Compound & Case & Functional & Remark & Result \\
\hline
amorphous HfO2 surface bearing 6.7 OH groups per nm² & reaction Ru(tmm)(CO)3 → Ru(tmm)(CO)2* + CO (Ru(tmm)(CO)3 = tricarbonyl(trimethylenemethane)ruthenium) at a full inhibitor layer of (dimethylamino)trimethylsilane (bound by SiMe3(NMe2) + H* → SiC3H9* + C2H7N; 2.5 per nm²), 1.19 nm² surface unit cell & optB88-vdW//r2SCAN+rVV10 & not checked against measurements; a higher saddle may lie on the way; an unconfirmed saddle; one patch of a glass that a learned potential made & ΔE‡ relative to the separated reactants 2.05 eV; surface reaction barrier starting from the adsorbed state 2.95 eV; transition-state energy difference between the inhibited and uninhibited surfaces (inhibited − uninhibited, each at its best site) 1.47 eV \\
amorphous SiO2 surface bearing 4.1 OH groups per nm² & reaction O-H* + HfCl4 → O-HfCl3* + HCl at a full inhibitor layer of tris(dimethylamino)(methyl)silane (bound by SiMe(NMe2)3 + H* → SiC5H15N2* + C2H7N; 1.4 per nm²), 1.45 nm² surface unit cell & HSE06-D3(BJ)//r2SCAN+rVV10 & not checked against measurements; one patch of a glass that a learned potential made; the slab has a lower form & ΔE‡ relative to the separated reactants -0.15 eV; surface reaction barrier starting from the adsorbed state 0.73 eV; transition-state energy difference between the inhibited and uninhibited surfaces (inhibited − uninhibited, each at its best site) 0.58 eV; reaction energy from the separated reactants to the adsorbed products -0.17 eV; reaction energy to the fully separated products, referenced to the separated reactants 0.07 eV \\
bare W(110) & reaction Hf(NMe2)4 → C8H23HfN4* + H* (by C-H scission; Hf(NMe2)4 = tetrakis(dimethylamido)hafnium) at a full inhibitor layer of thiophene (bound by thiophene → C4H4S*; 2.7 per nm²), less one molecule per cell,, 1.48 nm² cell & rev-vdW-DF2//r2SCAN+rVV10 & not checked against measurements & ΔE‡ relative to the separated reactants -0.29 eV; surface reaction barrier starting from the adsorbed state 0.65 eV; transition-state energy difference between the inhibited and uninhibited surfaces (inhibited − uninhibited, each at its best site) 2.75 eV; reaction energy from the separated reactants to the adsorbed products -1.28 eV \\
bare (100) face of TiN & reaction HfCl4 → HfCl3* + Cl* at a full inhibitor layer of butylphosphonic acid (bound by BuPO3H2 → PC4H10O3* + ½ H2; 5.6 per nm²), 1.78 nm² surface unit cell & optB88-vdW//r2SCAN+rVV10 & not checked against measurements; from a constrained structure, not a true saddle & ΔE‡ relative to the separated reactants 7.41 eV; transition-state energy difference between the inhibited and uninhibited surfaces (inhibited − uninhibited, each at its best site) 9.25 eV \\
amorphous Al2O3 surface bearing 7.2 OH groups per nm² & reaction [C4H12NSi]* + Mo(CO)6 → [C4H12NSi]Mo(CO)5* + CO at a full inhibitor layer of bis(dimethylamino)dimethylsilane (bound by SiMe2(NMe2)2 + H* → SiC4H12N* + C2H7N; 1.8 per nm²), less one molecule per cell,, 1.11 nm² surface unit cell & optB88-vdW//r2SCAN+rVV10 & not checked against measurements; one patch of a glass that a learned potential made; the slab has a lower form & ΔE‡ relative to the separated reactants 0.66 eV; surface reaction barrier starting from the adsorbed state 1.58 eV; reaction energy from the separated reactants to the adsorbed products 0.06 eV; reaction energy to the fully separated products, referenced to the separated reactants 0.16 eV \\
amorphous Si3N4 film surface with NH2 and NH site densities of 4.3 and 4.3 nm⁻², respectively & reaction N-H* + HfCp2Cl2 → N-Hf(C5H5)Cl2* + CpH (HfCp2Cl2 = dichlorobis(cyclopentadienyl)hafnium), 1.16 nm² surface unit cell & ωB97M-V//r2SCAN+rVV10 & r2SCAN+rVV10 missed its lab check on barriers; a higher saddle may lie on the way; its edge-sharing tetrahedra may be unusually reactive; one patch of a glass that a learned potential made; the slab has a lower form & ΔE‡ relative to the separated reactants 0.97 eV \\
bare molybdenum(110) & reaction C6H17N2Si* + H2O → SiMe2(NMe2)2 + OH* at a full inhibitor layer of bis(dimethylamino)dimethylsilane (bound by SiMe2(NMe2)2 → SiC6H17N2* + ½ H2; 2.0 per nm²), 1.54 nm² surface unit cell & optB88-vdW//r2SCAN+rVV10 & r2SCAN+rVV10 missed its lab check on layers' densities and losses & ΔE‡ relative to the separated reactants 0.30 eV \\
bare ruthenium(0001) & reaction Hf(NEtMe)4 → C12H31HfN4* + H* (by C-H scission; Hf(NEtMe)4 = tetrakis(ethylmethylamido)hafnium) at a full inhibitor layer of aniline (bound by aniline → C6H6N* + ½ H2; 1.9 per nm²), less one molecule per cell,, 1.57 nm² surface unit cell & r2SCAN+rVV10 & not checked against measurements & ΔE‡ relative to the separated reactants -2.57 eV; surface reaction barrier starting from the adsorbed state 0.55 eV; transition-state energy difference between the inhibited and uninhibited surfaces (inhibited − uninhibited, each at its best site) 0.89 eV; reaction energy from the separated reactants to the adsorbed products -3.30 eV \\